{"compound": "Sr2DyRuO6", "space_group": "P21/c", "method": "DFT (r2SCAN)", "Ru rms displacement from equilibrium along a, ⟨u_a²⟩^(1/2), at 298 K [angstrom]": 0.053, "rms displacement of Ru along the b axis at 298 K [angstrom]": 0.053, "r.m.s. amplitude of thermal vibration of Ru along the c-axis at T = 298 K [angstrom]": 0.054, "O rms displacement from equilibrium along a, ⟨u_a²⟩^(1/2), at 298 K [angstrom]": 0.088, "rms displacement of O along the b axis at 298 K [angstrom]": 0.091, "r.m.s. amplitude of thermal vibration of O along the c-axis at T = 298 K [angstrom]": 0.090}